Simulation summary

Crystal	Symmetry	Theory	Result
Hf3TiCr8	P3m1, trigonal	r2SCAN	bare plasma frequency ωpl 2.57 eV; root mean square (RMS) electron velocity on the Fermi surface 2.66 ×10⁵ m/s; electrical resistivity times electron MFP 20.6 ×10⁻¹⁶ Ω m²; lowest Drude plasma frequency 2.43 eV; highest plasma frequency ωp in any direction 2.83 eV; ρ × λ (best axis) 18.8 ×10⁻¹⁶ Ω m²
TiCoNiGe	F-43m	r2SCAN	bare plasma frequency ωpl 1.22 eV; root mean square (RMS) electron velocity on the Fermi surface 1.30 ×10⁵ m/s; electrical resistivity times electron MFP 53.8 ×10⁻¹⁶ Ω m²
Ti4CuZn5	P4/mmm, tetragonal	r2SCAN	bare plasma frequency ωpl 4.58 eV; root mean square (RMS) electron velocity on the Fermi surface 5.20 ×10⁵ m/s; electrical resistivity times electron MFP 13.0 ×10⁻¹⁶ Ω m²; lowest Drude plasma frequency 3.13 eV; highest plasma frequency ωp in any direction 5.15 eV; ρ × λ (best axis) 10.4 ×10⁻¹⁶ Ω m²
LaSc2Fe	P4/mmm, tetragonal	r2SCAN	bare plasma frequency ωpl 4.21 eV; root mean square (RMS) electron velocity on the Fermi surface 3.63 ×10⁵ m/s; electrical resistivity times electron MFP 11.3 ×10⁻¹⁶ Ω m²; lowest Drude plasma frequency 2.54 eV; highest plasma frequency ωp in any direction 4.83 eV; ρ × λ (best axis) 8.82 ×10⁻¹⁶ Ω m²
Zr5Al	P4/mmm, tetragonal	r2SCAN	bare plasma frequency ωpl 4.33 eV; root mean square (RMS) electron velocity on the Fermi surface 3.89 ×10⁵ m/s; electrical resistivity times electron MFP 11.1 ×10⁻¹⁶ Ω m²; lowest Drude plasma frequency 3.42 eV; highest plasma frequency ωp in any direction 4.71 eV; ρ × λ (best axis) 8.87 ×10⁻¹⁶ Ω m²
Y4GeSeS2	P2/m, monoclinic	r2SCAN	bare plasma frequency ωpl 4.24 eV; root mean square (RMS) electron velocity on the Fermi surface 7.06 ×10⁵ m/s; electrical resistivity times electron MFP 20.1 ×10⁻¹⁶ Ω m²; lowest Drude plasma frequency 3.94 eV; highest plasma frequency ωp in any direction 4.60 eV; ρ × λ (best axis) 18.1 ×10⁻¹⁶ Ω m²
Sr3Ir	Cmcm, orthorhombic	r2SCAN+rVV10	bare plasma frequency ωpl 2.60 eV; root mean square (RMS) electron velocity on the Fermi surface 3.88 ×10⁵ m/s; electrical resistivity times electron MFP 29.5 ×10⁻¹⁶ Ω m²; lowest Drude plasma frequency 2.11 eV; highest plasma frequency ωp in any direction 3.03 eV; ρ × λ (best axis) 21.9 ×10⁻¹⁶ Ω m²
CrFe2Pt8	C2/m	r2SCAN	bare plasma frequency ωpl 3.39 eV; root mean square (RMS) electron velocity on the Fermi surface 3.07 ×10⁵ m/s; electrical resistivity times electron MFP 15.1 ×10⁻¹⁶ Ω m²; lowest Drude plasma frequency 3.17 eV; highest plasma frequency ωp in any direction 3.55 eV; ρ × λ (best axis) 12.9 ×10⁻¹⁶ Ω m²